Formula; Method; Result
interface between Mg5Ga2 and Si (001); r2SCAN meta-GGA; interface energy E_int 0.81 J/m^2
MgSiAs2 (110) covered by CdSiAs2 (110); r2SCAN+rVV10; "work of separation 1.64 J/m^2; min. cross-interface atomic distance 2.35 Å; dipole at the interface 0.18 eV"